barium dodecahydro-closo-dodecaborate [P31c] by r²SCAN → shear elastic modulus 9.1 GPa, elastic modulus 23.3 GPa, Poisson coefficient 0.29, density 1.71 g cm⁻³, B 18.4 GPa, universal anisotropy index (5G_V/G_R + K_V/K_R − 6) 0.11